Computed values

## BaZrO3 in its perovskite form, (001) film at +3% biaxial strain, space group Ima2, pseudocubic axes a ≤ b, single domain at 0 K and fixed strain
DFT (LDA) results
remark: not checked against measurements; functionals disagree on how polar it is; the cell is polar, so this may be a frozen ferroelectric's response; its symmetry isn't settled
smallest principal static dielectric constant εs,min: 36.9
intermediate principal static dielectric constant: 160
ε_static (largest eigenvalue): 361

## Al-doped rutile TiO2 with 1 Al replacing Ti and 1 interstitial Li per 16 formula units, lowest-energy ordering found, stress-free Cm structure, ideal rutile setting with a ≤ b, clamped single-domain response at 0 K
DFT (PBEsol) results
remark: the same calculation in r2SCAN+rVV10 missed its lab check; the rutile cell can't hold a distortion that may lower it; undoped rutile TiO2 comes out much too soft
smallest principal static dielectric constant εs,min: 84.2
intermediate principal static dielectric constant: 100
ε_static (largest eigenvalue): 180

## SmScO3 in its perovskite form, Pnma symmetry, zero-stress reference cell, pseudo-cubic basis c ≥ b ≥ a, single domain, fixed-cell response at 0 K
DFT (PBEsol) results
smallest principal static dielectric constant εs,min: 22.6
intermediate principal static dielectric constant: 26.3
ε_static (largest eigenvalue): 26.6

## rutile-type TiO2–SnO2 superlattice with (001) interfaces, 1 and 1 cation planes in turn, stress-free, space group Cmm2, the ideal rutile cell's axes a ≤ b, single domain at 0 K and fixed strain
r2SCAN+rVV10 with PBEsol's Born charges and ε∞ results
remark: this method missed its lab check; the cell is polar, so this may be a frozen ferroelectric's response; undoped rutile TiO2 comes out much too soft
smallest principal static dielectric constant εs,min: 18.1
intermediate principal static dielectric constant: 25.0
ε_static (largest eigenvalue): 61.5

## perovskite superlattice with SrTiO3 and CaTiO3 layered parallel to the (001) plane, 1 and 1 cation planes in turn, stress-free, space group Pmc21, pseudocubic axes a ≤ b, single domain at 0 K and fixed strain
r2SCAN+rVV10 with PBEsol's Born charges and ε∞ results
remark: this method missed its lab check; the cell is polar, so this may be a frozen ferroelectric's response; omits the quantum motion that keeps real SrTiO3 non-polar
smallest principal static dielectric constant εs,min: 94.3
intermediate principal static dielectric constant: 147
ε_static (largest eigenvalue): 358

## perovskite SrTiO3, (110) film clamped to the lattice of SrRuO3, space group Cc, pseudocubic axes a ≤ b, single domain at 0 K and fixed strain
r2SCAN+rVV10 with PBEsol's Born charges and ε∞ results
remark: this method missed its lab check; a very soft mode makes the permittivity uncertain normal to the film; functionals disagree over twofold along one direction; functionals disagree on how polar it is; the cell is polar, so this may be a frozen ferroelectric's response; its symmetry isn't settled; omits the quantum motion that keeps real SrTiO3 non-polar
smallest principal static dielectric constant εs,min: 176
intermediate principal static dielectric constant: 458
ε_static (largest eigenvalue): 570

## rutile TiO2 with 1 Te for Ti in 8 formula units, stress-free, space group Cm, the ideal rutile cell's axes a ≤ b, single domain at 0 K and fixed strain
DFT (PBEsol) results
remark: the same calculation in r2SCAN+rVV10 missed its lab check; functionals disagree over twofold along one direction; functionals disagree on whether it's polar; the cell is polar, so this may be a frozen ferroelectric's response; the gap is narrow, which makes responses unsure; undoped rutile TiO2 comes out much too soft
smallest principal static dielectric constant εs,min: 188
intermediate principal static dielectric constant: 199
ε_static (largest eigenvalue): 489

## RP-phase Sr3Ti2O7, single-domain (001) film, +1% epitaxial strain, I4/mmm phase, parent Ruddlesden-Popper axes a ≤ b, T = 0 K, fixed strain
DFT (LDA) results
remark: the same calculation in r2SCAN+rVV10 missed its lab check; functionals disagree on whether it's polar; its symmetry isn't settled
smallest principal static dielectric constant εs,min: 25.0
intermediate principal static dielectric constant: 384
ε_static (largest eigenvalue): 421

## SrSnO3 in its perovskite form, (001) film, -1% epitaxial strain, P21/m phase, pseudocubic a ≤ b, monodomain, at constant strain and T = 0 K
DFT (LDA) results
remark: not checked against measurements
smallest principal static dielectric constant εs,min: 14.1
intermediate principal static dielectric constant: 15.8
ε_static (largest eigenvalue): 16.6

## anatase-phase TiO2 with 2 Al substituted for Ti and 1 O atom removed in a cell of 8 formula units, lowest arrangement found, (001) film at 0% biaxial strain, space group P-1, the ideal anatase cell's axes a ≤ b, single domain at 0 K and fixed strain
DFT (PBEsol) results
remark: the same calculation in r2SCAN+rVV10 missed its lab check; the anatase cell is partly reconstructed
smallest principal static dielectric constant εs,min: 14.4
intermediate principal static dielectric constant: 19.8
ε_static (largest eigenvalue): 24.2

## SrTiO3 perovskite with 1 Ca on Ti sites and 1 oxygen vacancy per 8 f.u., lowest-energy config. found, stress = 0, SG P1, pseudocubic a ≤ b ≤ c, single domain, 0 K, const. strain
DFT (PBEsol) results
remark: the same calculation in r2SCAN+rVV10 missed its lab check; a very soft mode makes the permittivity uncertain along one axis; the cell is polar, so this may be a frozen ferroelectric's response; omits the quantum motion that keeps real SrTiO3 non-polar
smallest principal static dielectric constant εs,min: 60.6
intermediate principal static dielectric constant: 72.0
ε_static (largest eigenvalue): 143

## Ba-substituted perovskite SrTiO3 (1 Ba on Sr sites per 4 formula units), (111) film at -2% biaxial strain, space group Pm, pseudocubic axes a ≤ b ≤ c, single domain at 0 K and fixed strain
r2SCAN+rVV10 with PBEsol's Born charges and ε∞ results
remark: this method missed its lab check; a very soft mode makes the permittivity uncertain normal to the film; functionals disagree on how polar it is; for one orientation of the dopants; the cell is polar, so this may be a frozen ferroelectric's response; omits the quantum motion that keeps real SrTiO3 non-polar
smallest principal static dielectric constant εs,min: 231
intermediate principal static dielectric constant: 235
ε_static (largest eigenvalue): 550

## perovskite-phase CaTiO3 with 2 interstitial hydrogen and 1 calcium vacancy for every 8 formula units, lowest-energy config. found, stress = 0, SG P1, pseudocubic a ≤ b ≤ c, single domain, 0 K, const. strain
DFT (LDA) results
remark: the same calculation in r2SCAN+rVV10 missed its lab check; the cell is polar, so this may be a frozen ferroelectric's response; r2SCAN+rVV10 overestimates undoped CaTiO3's permittivity
smallest principal static dielectric constant εs,min: 44.8
intermediate principal static dielectric constant: 77.8
ε_static (largest eigenvalue): 140

## TiO2 in the rutile structure with Hf occupying 4 of the Ti sites in 8 formula units, one quasirandom supercell at zero stress, space group Cm, ideal rutile setting a ≤ b, single-domain response at constant strain and 0 K
DFT (LDA) results
remark: the same calculation in r2SCAN+rVV10 missed its lab check; the cell is polar, so this may be a frozen ferroelectric's response; undoped rutile TiO2 comes out much too soft
smallest principal static dielectric constant εs,min: 38.1
intermediate principal static dielectric constant: 65.2
ε_static (largest eigenvalue): 94.7

## anatase TiO2 supercell of 8 formula units with 1 Ti replaced by Y and 1 H added interstitially, most stable configuration found, cell and ions fully relaxed, P1 symmetry, ideal anatase axes (a ≤ b), single-domain response at fixed strain, T = 0 K
DFT (PBEsol) results
remark: the same calculation in r2SCAN+rVV10 missed its lab check; functionals disagree over twofold along one direction; the cell is polar, so this may be a frozen ferroelectric's response
smallest principal static dielectric constant εs,min: 24.9
intermediate principal static dielectric constant: 44.7
ε_static (largest eigenvalue): 109

## rutile TiO2 with 2 Ti replaced by Bi and 1 oxygen vacancy in a supercell of 16 formula units, lowest-energy ordering found, stress-free Cm structure, ideal rutile setting with a ≤ b, clamped single-domain response at 0 K
DFT (LDA) results
remark: the same calculation in r2SCAN+rVV10 missed its lab check; the rutile cell can't hold a distortion that may lower it; the cell is polar, so this may be a frozen ferroelectric's response; undoped rutile TiO2 comes out much too soft
smallest principal static dielectric constant εs,min: 93.3
intermediate principal static dielectric constant: 147
ε_static (largest eigenvalue): 329